Calculated properties

## alpha-gallium(III) oxide, point defect S(O)
r²SCAN results
Bader charge of the S atom (defect charge +4): 1.21 e